DFT results

GGA-PBEsol predicts that tetragonal ZrO2 in P42/nmc with Gd at 12.5% and Ti at 6.25% of the cation sites and O vacancies at 3.12% of the O sites for charge neutrality (fully relaxed Zr26Gd4Ti2O62 supercell, one special quasi-random structure) (remark: not checked against measurements; the tetragonal cell has distorted in this method) has a shortest lattice parameter of the pseudocubic cell of 5.104 Å, an intermediate pseudocubic lattice parameter of 5.126 Å and a longest edge of the pseudocubic cell of 5.163 Å. LDA gives Hf0.5Zr0.5O2:Lu,Ta (6.25 and 6.25 cat%, respectively) in the monoclinic P21/c phase (fully relaxed Hf14Zr14Lu2Ta2O64 supercell, one special quasi-random structure) (remark: not checked against measurements) a shortest lattice parameter of the pseudocubic cell of 5.069 Å, an intermediate pseudocubic lattice parameter of 5.161 Å and a longest edge of the pseudocubic cell of 5.227 Å.